Calculated properties

## W2S5O (space group I4/mmm)
PBEsol results
remark: doubtful: the cell and its end members may not have kept one structure
mixing energy relative to WO3 and WS3 in the Pm-3m structure: 42.22 meV/atom

## WS2O (space group P4/mmm)
r²SCAN results
remark: doubtful: the cell and its end members may not have kept one structure
mixing energy relative to WO3 and WS3 in the Pm-3m structure: -4.415 meV/atom

## WSO2 (space group P4/mmm)
r²SCAN results
remark: doubtful: the cell and its end members may not have kept one structure
mixing energy relative to WO3 and WS3 in the Pm-3m structure: 5.727 meV/atom